| Formula | Case | Functional | Remark | Solution energy (taking up monoclinic NbON and giving off monoclinic HfO2) [eV per Nb] | Magnitude of the doping-induced change in the vacuum-level step [eV] |
|---|---|---|---|---|---|
| a free-standing (101) film of 6 cation layers cut from tetragonal (P42/nmc) HfO2 | indexed on a 3.6 × 3.6 × 5.2 Å cell, bare, doped with 1 Nb for Hf and 1 N for O per 45 Å² cell, dopants in the middle layers | PBEsol on r2SCAN+rVV10 geometries | not checked against measurements; the doped film is only metastable | 0.585 | 0.03 |